Simulation summary

Calculations on In<sub>24</sub>GeBi<sub>22</sub>Te (space group P4mm, tetragonal) with r2SCAN+rVV10 yield an atomic volume of 30.3 Å³/atom.
With r2SCAN, we obtain for the Mg<sub>3</sub>Hf<sub>5</sub>O<sub>13</sub>(1 0 -2) surface (space group P1, triclinic) a surface energy of 1.57 J/m^2.
With r2SCAN+U, we obtain for Ba<sub>4</sub>Mn<sub>3</sub>Ti(P<sub>2</sub>O<sub>7</sub>)<sub>4</sub> (space group P1, triclinic) (remark: the magnetic order is undecided) a maximum local magnetic moment of 4.21 μB, a magnetisation μ<sub>0M</sub> of 0.14 T and a magnetic energy difference ΔE = E<sub>other</sub> − E<sub>FM</sub> (lowest-energy other order) of -5 meV per magnetic atom.
With HSE06, we obtain for Y2CoMnO6 (space group P21/c) a maximum local magnetic moment of 2.68 μB and a magnetisation μ<sub>0M</sub> of 0.64 T.